DFT results

At the HSE level, C2 La2 Ni1 in No. 139 shows a N(E) within ~0.2 eV of EF of 0.651 states/eV per atom, a G_VRH of 37.03 GPa, a Young's modulus (Voigt–Reuss–Hill average) of 98.56 GPa, an elastic constant C11 of 161.1 GPa, an elastic constant C12 of 77.71 GPa and an elastic constant C13 of 50.04 GPa.